Calculated properties

PtSSe, ultrathin sheet by PBE (remark: doubtful) -> ionization potential 5.62 eV